Simulation summary

At the DFT (r2SCAN) level, hexagonal Ru5Pt (P-62m, #189) shows a ruthenium 4d occupation number per atom of 7.1, a centroid of the occupied Ru 4d PDOS (EF = 0) of -3.30 eV, a platinum 5d occupation number per atom of 8.7 and a centroid of the occupied Pt 5d PDOS (EF = 0) of -4.68 eV.
At the r2SCAN+U level, monoclinic CsBaCrO4 (P21/m, #11) shows an oxygen 2p occupation number per atom of 4.9 and a barycentre of the filled part of the O 2p band referenced to the valence band edge Ev of -3.93 eV.
At the DFT (r2SCAN) level, cubic Pd6AuBi (Fm-3m, #225) shows a palladium 4d occupation number per atom of 9.4, a centroid of the occupied Pd 4d PDOS (EF = 0) of -2.41 eV, a gold 5d occupation number per atom of 9.7, a centroid of the occupied Au 5d PDOS (EF = 0) of -4.04 eV, a bismuth 6s occupation number per atom of 1.7 and a centroid of the occupied Bi 6s PDOS (EF = 0) of -11.43 eV.
At the DFT (r2SCAN) level, tetragonal MgAu6Ge (I4/mmm, #139) shows a gold 5d occupation number per atom of 9.7, a centroid of the occupied Au 5d PDOS (EF = 0) of -4.45 eV, a germanium 4s occupation number per atom of 1.9, a centroid of the occupied Ge 4s PDOS (EF = 0) of -7.84 eV, a germanium 4p occupation number per atom of 2.9 and a centroid of the occupied Ge 4p PDOS (EF = 0) of -4.10 eV.
According to DFT (r2SCAN), monoclinic La6CoNi2 (P21/c, #14) has a lanthanum 5d occupation number per atom of 2.3, a centroid of the occupied La 5d PDOS (EF = 0) of -1.51 eV, a lanthanum 4f occupation number per atom of 0.2, a centroid of the occupied La 4f PDOS (EF = 0) of -1.39 eV, a cobalt 3d occupation number per atom of 7.9 and a centroid of the occupied Co 3d PDOS (EF = 0) of -1.83 eV.
According to DFT (r2SCAN), monoclinic Sc4PTe2Se (P2/m, #10) has a scandium 3d occupation number per atom of 1.9, a centroid of the occupied Sc 3d PDOS (EF = 0) of -2.91 eV, a phosphorus 3p occupation number per atom of 4.1, a centroid of the occupied P 3p PDOS (EF = 0) of -3.74 eV, a tellurium 5s occupation number per atom of 1.7 and a centroid of the occupied Te 5s PDOS (EF = 0) of -12.37 eV.
According to DFT (r2SCAN), triclinic CoFeTi4S8 (P-1, #2) has a cobalt 3d occupation number per atom of 7.7, a centroid of the occupied Co 3d PDOS (EF = 0) of -2.27 eV, an iron 3d occupation number per atom of 6.5, a centroid of the occupied Fe 3d PDOS (EF = 0) of -3.01 eV, a titanium 3d occupation number per atom of 2.8 and a centroid of the occupied Ti 3d PDOS (EF = 0) of -3.33 eV.
At the r2SCAN+rVV10 level, La8As3TeSe4 (R-3m) shows a lanthanum 5d occupation number per atom of 2.0, a lanthanum 4f occupation number per atom of 0.2, a centroid of the occupied La 4f PDOS (EF = 0) of -2.29 eV, an arsenic 4s occupation number per atom of 1.5, a centroid of the occupied As 4s PDOS (EF = 0) of -10.60 eV and an arsenic 4p occupation number per atom of 3.7.
At the r2SCAN+rVV10 level, monoclinic AuInBi (C2/m, #12) shows a gold 5d occupation number per atom of 9.6, a centroid of the occupied Au 5d PDOS (EF = 0) of -5.15 eV, an indium 5s occupation number per atom of 1.3, a centroid of the occupied In 5s PDOS (EF = 0) of -5.73 eV, an indium 5p occupation number per atom of 2.0 and a centroid of the occupied In 5p PDOS (EF = 0) of -3.79 eV.
At the DFT (r2SCAN) level, Mg2Co2Sn (P4/mbm) shows a cobalt 3d occupation number per atom of 8.0, a centroid of the occupied Co 3d PDOS (EF = 0) of -2.35 eV, a tin 5s occupation number per atom of 1.6, a centroid of the occupied Sn 5s PDOS (EF = 0) of -8.37 eV, a tin 5p occupation number per atom of 3.6 and a centroid of the occupied Sn 5p PDOS (EF = 0) of -3.66 eV.
At the DFT (r2SCAN) level, orthorhombic SrPdPtP (Imm2, #44) shows a palladium 4d occupation number per atom of 9.4, a centroid of the occupied Pd 4d PDOS (EF = 0) of -2.71 eV, a platinum 5d occupation number per atom of 9.1, a centroid of the occupied Pt 5d PDOS (EF = 0) of -3.07 eV, a phosphorus 3p occupation number per atom of 3.8 and a centroid of the occupied P 3p PDOS (EF = 0) of -4.17 eV.
According to r2SCAN+rVV10, triclinic C9H11BO4 (P-1, #2) has an oxygen 2p occupation number per atom of 4.4 and a barycentre of the filled part of the O 2p band referenced to the valence band edge Ev of -4.53 eV.